Computed values

tetragonal SrFeO2 (P4/mmm), spins alternating (100) planes; LDA; density ρ: 5.907 g/cm3; average nearest-neighbor distance: 2.042 Å
cubic ScSn3Si4 (Pm-3m), -1.5% biaxial strain in the (001) plane; PBE; density ρ: 4.896 g/cm3; average nearest-neighbor distance: 2.773 Å; distance from scandium to the closest atom in its first coordination shell: 2.773 Å; first-shell Sc bond distance (max.): 2.831 Å; strain along the (001) plane normal: 0.576 %
CaSrZr2O6 (Amm2); PBE; density ρ: 4.632 g/cm3; average nearest-neighbor distance: 2.121 Å; cell parameter a: 8.277 Å; lattice constant b: 5.843 Å; cell parameter along the c axis: 6.022 Å; average distance from the Ca site to its 12 nearest neighbors: 2.943 Å
rhombohedral strontium titanate (SrTiO3) (R3m); PBEsol; density ρ: 5.153 g/cm3; average nearest-neighbor distance: 2.060 Å; cell parameter a: 5.507 Å; cell parameter along the c axis: 6.753 Å; shortest interatomic distance involving Ti: 1.902 Å [observed: SrTiO3 (Pm-3m): density = 5.13 g/cm³ (specific gravity)]
monoclinic ordered AlP0.75As0.25 (Pm); PBEsol; density ρ: 2.713 g/cm3; average nearest-neighbor distance: 2.380 Å; cell parameter a: 9.570 Å; lattice constant b: 3.909 Å; cell parameter along the c axis: 9.573 Å; ∠(a, c) of the conventional cell: 109.5 degrees
cubic Cs2LiSbI6 (Fm-3m), +1.5% biaxial strain in the (001) plane; PBEsol; density ρ: 4.597 g/cm3; average nearest-neighbor distance: 3.184 Å; distance from lithium to the closest atom in its first coordination shell: 2.856 Å; first-shell Li bond distance (max.): 2.983 Å; strain along the (001) plane normal: -1.004 %
monoclinic Cu2HgSiTe4 (C2); r2SCAN; density ρ: 6.394 g/cm3; average nearest-neighbor distance: 2.598 Å [observed: Cu2HgSiTe4 (stannite, I-42m): density = 6.551 g/cm³ (300 K, X-ray)]
AuCu2AsSe4 (P-42m); PBE; density ρ: 6.267 g/cm3; average nearest-neighbor distance: 2.457 Å; cell parameter a: 5.776 Å; cell parameter along the c axis: 5.678 Å; average distance from the Se site to its 4 nearest neighbors: 2.489 Å
trigonal Ni2Ag3 (P-3m1); PBE; density ρ: 8.909 g/cm3; average nearest-neighbor distance: 2.564 Å; cell parameter a: 4.267 Å; cell parameter along the c axis: 5.213 Å; average distance from the Ag site to its first coordination shell: 2.784 Å
monoclinic AgInSTe (C2), C2 order; PBE; density ρ: 5.342 g/cm3; average nearest-neighbor distance: 2.634 Å; cell parameter a: 8.827 Å; lattice constant b: 12.17 Å; cell parameter along the c axis: 8.854 Å; ∠(a, c) of the conventional cell: 90.44 degrees
orthorhombic PbMn2SeTe2 (Imm2); r2SCAN; density ρ: 5.262 g/cm3; average nearest-neighbor distance: 2.727 Å; cell parameter a: 4.452 Å; lattice constant b: 4.654 Å; cell parameter along the c axis: 19.84 Å; average distance from the Mn site to its 4 nearest neighbors: 2.714 Å
Ag2AuSn (F-43m); PBEsol; density ρ: 11.94 g/cm3; average nearest-neighbor distance: 2.884 Å; cell parameter a: 6.661 Å; average distance from the Au site to its 8 nearest neighbors: 2.884 Å
SmCa (P4/mmm); PBEsol; density ρ: 4.194 g/cm3; average nearest-neighbor distance: 3.647 Å; cell parameter a: 3.647 Å; cell parameter along the c axis: 5.667 Å; average distance from the Ca site to its 12 nearest neighbors: 3.770 Å
monoclinic Zr3SiO8 (P2/m); r2SCAN; density ρ: 5.124 g/cm3; average nearest-neighbor distance: 1.958 Å; cell parameter a: 4.678 Å; lattice constant b: 3.155 Å; cell parameter along the c axis: 9.441 Å; ∠(a, c) of the conventional cell: 91.59 degrees
orthorhombic CsPbBr2I (Pmmm); PBE; density ρ: 4.503 g/cm3; average nearest-neighbor distance: 3.269 Å; cell parameter a: 4.690 Å; lattice constant b: 5.964 Å; cell parameter along the c axis: 16.53 Å; average distance from the Br site to its 2 nearest neighbors: 3.023 Å
orthorhombic TaV3N4 (Pmm2); PBEsol; density ρ: 8.993 g/cm3; average nearest-neighbor distance: 2.066 Å; cell parameter a: 2.785 Å; lattice constant b: 5.382 Å; cell parameter along the c axis: 4.802 Å; average distance from the V site to its 6 nearest neighbors: 2.079 Å
PtAgCu2 (R3m); PBEsol; density ρ: 12.99 g/cm3; average nearest-neighbor distance: 2.572 Å; cell parameter a: 2.712 Å; cell parameter along the c axis: 25.89 Å; average distance from the Pt site to its 12 nearest neighbors: 2.730 Å
monoclinic NbMoTiVO8 (Cm); LDA; density ρ: 4.853 g/cm3; average nearest-neighbor distance: 1.867 Å; cell parameter a: 12.24 Å; lattice constant b: 3.850 Å; cell parameter along the c axis: 6.388 Å; ∠(a, c) of the conventional cell: 109.2 degrees
tetragonal WSO6 (P4/mmm); PBE; density ρ: 5.200 g/cm3; average nearest-neighbor distance: 1.782 Å; cell parameter a: 3.745 Å; cell parameter along the c axis: 7.100 Å; average distance from the S site to its 6 nearest neighbors: 1.792 Å
trigonal FePtNi2 (P-3m1); PBE; density ρ: 12.10 g/cm3; average nearest-neighbor distance: 2.522 Å; cell parameter a: 2.649 Å; cell parameter along the c axis: 8.320 Å; average distance from the Pt site to its 12 nearest neighbors: 2.667 Å
cubic ordered Ta0.5Nb0.5 (Pm-3m); PBEsol; density ρ: 12.95 g/cm3; average nearest-neighbor distance: 2.836 Å; cell parameter a: 3.275 Å; average distance from the Nb site to its 8 nearest neighbors: 2.836 Å
hexagonal WReS4 (P-6m2); PBE+D3(BJ); density ρ: 8.060 g/cm3; average nearest-neighbor distance: 2.402 Å; cell parameter a: 3.142 Å; cell parameter along the c axis: 12.01 Å; average distance from the Re site to its 6 nearest neighbors: 2.397 Å
trigonal Sn4PtTe10 (P-3m1); rev-vdW-DF2; density ρ: 7.234 g/cm3; average nearest-neighbor distance: 2.980 Å; cell parameter a: 4.234 Å; cell parameter along the c axis: 28.77 Å; average distance from the Te site to its 3 nearest neighbors: 2.981 Å
cubic manganese monosilicide (MnSi) (F-43m); PBE; density ρ: 3.468 g/cm3; average nearest-neighbor distance: 2.346 Å; cell parameter a: 5.418 Å; shortest interatomic distance involving Mn: 2.346 Å [observed: MnSi (P213): density = 5.82 g/cm³]